First-principles data

| formula | symmetry | method | result | measured |
|---|---|---|---|---|
| tetragonal Ca₄La₂As₃O₂ | I4/mmm, tetragonal | r2SCAN | bulk elastic modulus 69 GPa | - |
| orthorhombic ZnGaCrO₄ | Imma, orthorhombic | r²SCAN+U | bulk elastic modulus 198 GPa | - |
| tetragonal LiCaAl₃N₄ | I4₁/a, tetragonal | r2SCAN | mn* parallel to the (001) plane 0.71 m₀; electron effective mass me* along the c direction 0.76 m₀ | - |
| monoclinic TlCr₃O₈ | C2/m, monoclinic | r²SCAN+U | V/N 15.2 A^3/atom | - |
| Rb4KReO6 | C2/m | HSE06 | computed minimum direct band gap 3.75 eV; computed band gap with SOC 3.65 eV; computed lowest direct energy gap with spin–orbit effects 3.69 eV | - |
| monoclinic PbCrO₄ | P2₁/c, monoclinic | r²SCAN shifted to the HSE06 gap | refractive index at 589 nm normal to the ab plane 2.38; RI at 589 nm (along b) 2.41; refractive index at 589 nm for light polarized along a 2.63 | refractive index 2.31 (crocoite) |
| cubic Ti₄Rh₇Ge₆ | Im3̄m, cubic | r2SCAN | absorptive part of the interband relative permittivity at 3 eV 27; absorptive part of the interband relative permittivity at 5 eV 8.4 | - |
| monoclinic C₂H₁₂GaN₂O₁₁P₃ | Cc, monoclinic | r²SCAN+rVV10 | bulk elastic modulus 47 GPa | - |
| YMgRh2 | Fm-3m | r2SCAN | ⟨ε2^inter⟩ (800–2500 nm) 35 | - |
| monoclinic Sc₈Ag₂Zn | C2/m, monoclinic | r2SCAN | avg. Bader vol. (Sc) 15.4 Å³; avg. Bader vol. (Ag) 39.4 Å³; avg. Bader vol. (Zn) 40.0 Å³ | - |
| tetragonal Y₂Cu₃Ag | P4mm, tetragonal | r2SCAN | absorption cross section per particle volume (C_abs/V) for a small sphere immersed in water, 400 to 700 nm 17 μm²/μm³; absorption cross section per particle volume (C_abs/V) for a small sphere immersed in water, 700 to 1350 nm 7.4 μm²/μm³ | - |
| monoclinic IrAsS₄ | C2/m, monoclinic | r²SCAN+rVV10 | rigidity modulus 35.8 GPa; Young modulus 86.2 GPa; lateral contraction ratio ν 0.21; density ρ 5.69 g/cm³; bulk modulus 29.4 GPa; universal anisotropy index A^U 6.7 | - |
| tetragonal ScFe₄P₂ | P4₂/mnm, tetragonal | r2SCAN | absorptive part of the interband relative permittivity at 3 eV 12; absorptive part of the interband relative permittivity at 5 eV 8.5 | - |
| tetragonal La₂NiPd₃Ge₄ | P4̄m2, tetragonal | r2SCAN | product of resistivity and electron mean free path along the least favourable axis 29.5 ×10⁻¹⁶ Ω m² | - |
| orthorhombic CaAuInGa | Cmc2₁, orthorhombic | r2SCAN | electronic DOS at the Fermi energy 0.26 per eV per atom | - |
| rhombohedral Ac₆UO₁₂ | R3̄, rhombohedral | r2SCAN | dNN(U–O) 2.11 angstrom; dNN(Ac–O) 2.45 angstrom | - |